Simulation summary

a free-standing (110) slab of polar orthorhombic (Pca21) Hf0.5Zr0.5O2 with 8 cation layers (P ∥ c, alt. Hf/Zr planes, O swapped for NH on both sides, 1 per side per 37 Å²) was studied in HSE06 on r2SCAN+rVV10 geometries (remark: this method missed its lab check; sensitive to the arrangement of H; the k-mesh can miss a band edge), where its average bulk-referenced IP of the two surfaces equals 6.71 eV.
a free-standing (101) film of 3 cation layers cut from tetragonal (P42/nmc) ZrO2 (indexed on a 3.6 × 3.6 × 5.2 Å cell, with 4 H2O taken up on each face per 45 Å² cell) was studied in HSE06 on r2SCAN+rVV10 geometries (remark: not checked against measurements; sensitive to the arrangement of H; the k-mesh can miss a band edge), where its mean ionization potential (IP) of the top and bottom surfaces equals 6.67 eV, its mean electron affinity of the two faces equals 1.00 eV and its theoretical Eg (counting any surface states) equals 5.67 eV.
Within one-shot HSE06 on r2SCAN+rVV10 orbitals and geometries, a T-phase (P42/nmc) HfO2 (101) film with 8 layers of metal ions and vacuum on both sides (clean slab, indexed to a 3.6 × 3.6 × 5.2 Å bulk cell) (remark: this method missed its lab check; the k-mesh can miss a band edge) is found to have an average bulk-referenced IP of the two surfaces of 8.34 eV.